BaAl2Si2 (Pnma), crystal structure from r2SCAN, cell edges b, a, c in order of increasing length
functional: HSE06 + Boltzmann transport with a constant mean free path
remark: not checked against measurements; its Fermi surface is small, so slight doping could change this greatly
transverse ordinary magnetoresistance Δρ/ρ0 (three-axis mean, B × mean free path = 100 T·nm): 4.6 %
transverse ordinary magnetoresistance Δρ/ρ0 (three-axis mean, B × mean free path = 1000 T·nm): 260 %
longitudinal orbital MR ratio [ρ(B) − ρ(0)]/ρ(0) at Bℓ = 100 T nm, three-axis mean: 0.50 %
longitudinal orbital MR ratio [ρ(B) − ρ(0)]/ρ(0) at Bℓ = 1000 T nm, three-axis mean: 4.7 %